First-principles data

Q: What does RPBE//rev-vdW-DF2 give for the decomposition of adsorbed C₂H₆ to adsorbed C₂H₅ and adsorbed H on the nitrogen-terminated (101̄1) face of ε-TaN?
A: The activation barrier from the adsorbed reactant is 0.42 eV and the energy of the transition state relative to the gas-phase reactant is 0.40 eV.

Q: What does r²SCAN+rVV10//rev-vdW-DF2 give for Ni(PF₃)* → Ni* + PF₃* on the Ni/Si-terminated NiSi(111) surface (remark: the same calculation in rev-vdW-DF2 missed its lab check)?
A: The activation barrier from the adsorbed reactant is 1.02 eV.

Task: estimate the optB88-vdW//rev-vdW-DF2 result for the reaction BCl3* → BCl2* + Cl* on Mo(321) precovered with 23.4 B per nm² (1.11 nm² cell) (remark: the same calculation in rev-vdW-DF2 missed its lab check on clean surfaces' barriers; the surface itself rearranges; the layer rearranges into a lower form than its reference; an adsorbed state may be short-lived; the layer has a lower arrangement that the search missed; the saddle has no imaginary mode on a rigid slab; counts from the reactant's rearranged layer).
Answer: activation barrier from the adsorbed reactant 0.02 eV

Q: What does RPBE//rev-vdW-DF2 give for the decomposition of surface-bound CH₃C(O)NCH₂ to surface-bound CH₃C(O)NCH and hydrogen adatom on Rh(111)?
A: The activation barrier from the adsorbed reactant is 0.79 eV and the energy of the transition state relative to the gas-phase reactant is -0.29 eV.